When CHNH on Al-terminated Al₃Ti(110) is calculated with rev-vdW-DF2, the N-H bond length within the adsorbate is 1.03 Å.

We ran rev-vdW-DF2 on the MoO₂(NH)Br adsorbate on the mixed molybdenum/nitrogen termination of beta-Mo₂N(001) (remark: the program warned about an electronic state) and found that its N-H bond length within the adsorbate is 1.02 Å and its longest Mo-O bond length within the adsorbate is 1.94 Å.

When Hf(NH)I on the mixed hafnium/nitrogen-terminated HfN (100) surface is calculated with rev-vdW-DF2 (remark: the program warned about an electronic state), the N-H bond length within the adsorbate is 1.02 Å.

We ran rev-vdW-DF2 on the Ta(HBr)(NH) adsorbate on an ε-TaN(101̄1) slab with N termination and found that its N-H bond length within the adsorbate is 1.03 Å.